* YCrO4F (C2/m): DFT (r2SCAN) energy of formation -2.87 eV/atom
* rock-salt magnesium selenide: hybrid DFT (HSE06) calculated band gap 2.65 eV; vs experiment: MgSe (zinc blende, F-43m): band gap = 4.05 eV (300 K)
* PdPtBe4 (#22): DFT (PBEsol) resistivity at 300 K of a square wire 8 nm wide, with spin-orbit coupling 27.2 μΩ cm
* Ir2Al3 (#139): DFT (r2SCAN) density 11.12 g/cm³, energy above competing phases 106 meV/atom, cohesive energy 5.84 eV/atom, states at Fermi level 0.36 per eV per atom
* Na6Cd9TiSn2O18 (#5), (13-4)-oriented surface: DFT (r2SCAN) surface energy 0.72 J/m2
* Mo2SiSe4S2 (#164): r²SCAN+rVV10 bulk modulus 49 GPa
* Mo2Pt (#63): r²SCAN, from the Fermi surface mean plasma frequency 4.54 eV
* Hf3Ti (P63/mmc): DFT (r2SCAN) energy of formation 0.03 eV/atom